wurtzite aluminum nitride [P63mc, no. 186], Va_{Al}-Va_{N} associate, total magnetic moment 0 μB for q = 0 and 1 μB for q = -1
functional: HSE06 hybrid DFT
mass-weighted displacement ΔQ between the charge states (0/-1): 3.20 amu^½ Å
largest displacement of an atom between the charge states (0/-1): 0.43 Å

4H-silicon carbide, B_{Si}-Mg_{Si} associate, Si_k–Si_k site pair, M(q = -2) = 1 μ_B, M(q = -3) = 0 μ_B, with the q = -3 state metastable
functional: HISS
remark: the pair isn't bound at some charges
mass-weighted displacement ΔQ between the charge states (-2/-3): 0.79 amu^½ Å
largest displacement of an atom between the charge states (-2/-3): 0.08 Å

zinc blende gallium(III) arsenide [F-43m, no. 216], Se_{As}-Va_{As} associate, total magnetic moment 0 μB for q = 0 and 1 μB for q = -1
functional: HISS
remark: one charge is never the lowest (negative U); the same atoms are lower as another defect; it has rearranged away from the named sites
mass-weighted displacement ΔQ between the charge states (0/-1): 18.40 amu^½ Å
largest displacement of an atom between the charge states (0/-1): 1.89 Å

beta-Si3N4 [P63/m], O on N's site next to a vacancy of N, on the N site with 3 Si neighbours at a mean 1.73 Å and the N site with 3 Si neighbours at a mean 1.74 Å, net spin 0 μB at charge 0 and 1 μB at charge -1, in a metastable form at charge 0
functional: DD-r²SCAN
mass-weighted displacement ΔQ between the charge states (0/-1): 2.94 amu^½ Å
largest displacement of an atom between the charge states (0/-1): 0.46 Å